DFT results

Cu(111)/wz-AlN(0001)/Cu(111) heterostructure under short-circuit conditions, 8 cation layers thick, fcc Cu strained to match the film, abrupt interfaces, single domain / HSE06 band edges on the r²SCAN+rVV10 line-up (remark: this method missed its lab check) / Φ$_{n}$ (P pointing away from the interface) 3.29 eV / n-type Schottky barrier with polarisation pointing towards the interface 2.89 eV / hole barrier Φ$_{h}$ at the interface with negative bound polarization charge 2.38 eV / depth of the valence-band maximum below the electrode Fermi level (P toward the interface) 2.77 eV
AlCl3 on AlN(0001) where there are three F to every four outermost Al atoms, coverage 1.00 per nm², intact / HSE06-D3//r²SCAN+rVV10 (remark: not checked against measurements; partly dissociated, with a bond stretched by over 18%; the slab has an unscreened polarization field; counts from the monomer, though the vapour can be largely dimers; at best metastable, as a reacted form is lower in r2SCAN+rVV10; a bond of the surface opens) / energy of adsorption, negative when adsorption is favorable -3.94 eV